Simulation summary

According to MACE-MPA-0+D3(BJ) (machine-learned potential), Cu2CdSiS4 (space group I-42m) has a Voigt–Reuss–Hill shear modulus of 25.49 GPa, a Hill-averaged Young's modulus of 69.10 GPa, an elastic stiffness c11 of 106.7 GPa, an elastic stiffness c12 of 78.23 GPa, an elastic stiffness c13 of 67.63 GPa and an elastic stiffness c33 of 86.88 GPa. According to SevenNet-l3i5 (machine-learned potential), Mn2GeTe4 (space group I-42m) (remark: doubtful: it relaxed to a cell whose proportions differ from the given one's by over 8%) has a Voigt–Reuss–Hill shear modulus of 8.38 GPa, a Hill-averaged Young's modulus of 22.12 GPa, an isotropic Poisson ratio (VRH) of 0.320, a longitudinal sound velocity v$_l$ (polycrystalline) of 2.539 km s⁻¹, a transverse acoustic velocity v$_T$ in polycrystalline form of 1.307 km s⁻¹ and an elastic Debye temperature θ$_D$ of 135.2 K. According to MACE-MPA-0 (machine-learned potential), MgRhCuGa (space group Pmmm) has a Voigt–Reuss–Hill shear modulus of 40.10 GPa, a Hill-averaged Young's modulus of 108.2 GPa, an isotropic Poisson ratio (VRH) of 0.349, a longitudinal sound velocity v$_l$ (polycrystalline) of 4.782 km s⁻¹, a transverse acoustic velocity v$_T$ in polycrystalline form of 2.305 km s⁻¹ and an elastic Debye temperature θ$_D$ of 317.6 K. According to MACE-MPA-0 (machine-learned potential), AgNiNb (space group P6$_3$/mmc) has a Voigt–Reuss–Hill shear modulus of 52.31 GPa, a Hill-averaged Young's modulus of 143.1 GPa, an elastic stiffness c11 of 282.3 GPa, an elastic stiffness c12 of 159.1 GPa, an elastic stiffness c13 of 104.3 GPa and an elastic stiffness c33 of 325.0 GPa. At the MACE-MPA-0 (machine-learned potential) level, CuAgGa2S2Se2 (space group P1) shows a Voigt–Reuss–Hill shear modulus of 21.70 GPa, a Hill-averaged Young's modulus of 57.85 GPa, an isotropic Poisson ratio (VRH) of 0.333, a longitudinal sound velocity v$_l$ (polycrystalline) of 4.185 km s⁻¹, a transverse acoustic velocity v$_T$ in polycrystalline form of 2.096 km s⁻¹ and an elastic Debye temperature θ$_D$ of 248.3 K. According to MACE-MPA-0 (machine-learned potential), CdZn$_3$O$_8$ (space group R$\bar{3}$) has a Voigt–Reuss–Hill shear modulus of 44.30 GPa, a Hill-averaged Young's modulus of 119.4 GPa, a highest Γ-point phonon frequency of the simulation cell of 737.7 cm^-1, an alloy formation enthalpy from the Pa$\bar{3}$ parent compounds ZnO$_2$ and CdO$_2$ of 14.41 meV/atom, an isotropic Poisson ratio (VRH) of 0.348 and a longitudinal sound velocity v$_l$ (polycrystalline) of 5.850 km s⁻¹. According to MACE-MPA-0 (machine-learned potential), RhSc$_2$Mg$_3$ (space group P4/mmm) has a Voigt–Reuss–Hill shear modulus of 23.87 GPa, a Hill-averaged Young's modulus of 62.17 GPa, an elastic stiffness c11 of 89.79 GPa, an elastic stiffness c12 of 32.65 GPa, an elastic stiffness c13 of 43.41 GPa and an elastic stiffness c33 of 59.41 GPa. According to PBEsol, Mg$_2$SrBa$_2$P$_4$ (space group C2/m) has a Voigt–Reuss–Hill shear modulus of 31.09 GPa, a Hill-averaged Young's modulus of 76.85 GPa, an isotropic Poisson ratio (VRH) of 0.236, a longitudinal sound velocity v$_l$ (polycrystalline) of 4.827 km s⁻¹, a transverse acoustic velocity v$_T$ in polycrystalline form of 2.838 km s⁻¹ and an elastic Debye temperature θ$_D$ of 317.9 K. At the SevenNet-l3i5 (machine-learned potential) level, AlScO$_3$ (space group Pm$\bar{3}$m) shows a Voigt–Reuss–Hill shear modulus of 111.6 GPa, a Hill-averaged Young's modulus of 286.2 GPa, an elastic stiffness c11 of 353.2 GPa, an elastic stiffness c12 of 151.3 GPa, an elastic stiffness c44 of 119.4 GPa and an isotropic Poisson ratio (VRH) of 0.282. In the lab, AlScO3 (perovskite, Pnma) shows a shear modulus of 140 GPa (isotropic aggregate value). At the MACE-MPA-0 (machine-learned potential) level, Zn$_4$Zr$_3$Hf (space group Im$\bar{3}$m) shows a Voigt–Reuss–Hill shear modulus of 48.59 GPa, a Hill-averaged Young's modulus of 126.4 GPa, an isotropic Poisson ratio (VRH) of 0.301, a longitudinal sound velocity v$_l$ (polycrystalline) of 4.602 km s⁻¹, a transverse acoustic velocity v$_T$ in polycrystalline form of 2.457 km s⁻¹ and an elastic Debye temperature θ$_D$ of 309.5 K. According to PET-OMat-S (machine-learned potential), La2LuAlO6 (space group R-3) has a Voigt–Reuss–Hill shear modulus of 64.66 GPa, a Hill-averaged Young's modulus of 170.3 GPa, an elastic stiffness c11 of 271.0 GPa, an elastic stiffness c12 of 114.5 GPa, an elastic stiffness c13 of 91.90 GPa and an elastic stiffness c33 of 256.7 GPa. According to PET-OMAD-S (machine-learned potential), CuPdRhHf (space group Pmmm) has a Voigt–Reuss–Hill shear modulus of 84.24 GPa, a Hill-averaged Young's modulus of 219.0 GPa, an isotropic Poisson ratio (VRH) of 0.300, a longitudinal sound velocity v$_l$ (polycrystalline) of 4.791 km s⁻¹, a transverse acoustic velocity v$_T$ in polycrystalline form of 2.561 km s⁻¹ and an elastic Debye temperature θ$_D$ of 348.6 K.